* magnesium aluminum selenide (Mg3Al2Se6) in R3, #146: r²SCAN+rVV10 ΔEf -1.22 eV/atom
* SrCu3Al5 intermetallic in Cmcm, #63: r2SCAN meta-GGA unscreened plasma frequency 4.37 eV, root-mean-square Fermi velocity 6.53 ×10⁵ m/s, bulk resistivity × electron mean free path 17.7 ×10⁻¹⁶ Ω m², ħω_p,min 3.60 eV, plasma frequency along the direction where it is highest 5.34 eV, ρλ product along the best axis 12.6 ×10⁻¹⁶ Ω m²
* cesium lithium cerium sulfide (Cs2Li2CeS4) in C2/m, #12: r²SCAN+rVV10 valence-band separation Ev1 − Ev2 0.34 eV
* Y2Sc2BiP in I4mm: r2SCAN meta-GGA ρλ along the worst axis 592 ×10⁻¹⁶ Ω m²
* barium magnesium germanide (Ba3Mg7Ge4) in C2/m, #12: r2SCAN meta-GGA unscreened plasma frequency 1.91 eV, root-mean-square Fermi velocity 3.32 ×10⁵ m/s, bulk resistivity × electron mean free path 49.1 ×10⁻¹⁶ Ω m², ħω_p,min 1.40 eV, plasma frequency along the direction where it is highest 2.31 eV, ρλ product along the best axis 36.3 ×10⁻¹⁶ Ω m²
* La3Mn4CmO12 in Pm, #6: r²SCAN+U density of states at the Fermi level with spin-orbit coupling 0.10 per eV per atom
* C2H8Cl3MnN in P21/c, #14: r²SCAN+rVV10 electron DOS effective mass 19 m₀, effective density of states for electrons at room temperature 2.1e+21 cm^-3, CB1–CB2 separation within the CBM spin channel 0.00 eV, effective mass of holes 23 m₀, hole density-of-states effective mass 13 m₀, Nv at room temperature 1.2e+21 cm^-3
* MgSe in R3m: r²SCAN+rVV10 valence-band separation Ev1 − Ev2 0.00 eV
* YAg2Ga intermetallic in P63/mmc, #194: r2SCAN meta-GGA bulk elastic modulus 88 GPa
* Y3Ni8Pt intermetallic in R3m, #160: r2SCAN meta-GGA ΔEf -0.40 eV/atom
* sodium indium vanadium oxide (Na3InV2O8) in C2/m, #12: r2SCAN meta-GGA mean Bader charge on sodium atoms 0.89 e, mean Bader charge on indium atoms 2.05 e, mean Bader charge on vanadium atoms 2.24 e, mean Bader charge on oxygen atoms -1.15 e
* Y2Pd4ZnSn3 intermetallic in P-4m2, #115: r2SCAN meta-GGA average Bader volume of Y 17.3 Å³, average Bader volume of Pd 22.5 Å³, average Bader volume of Zn 15.6 Å³, average Bader volume of Sn 22.3 Å³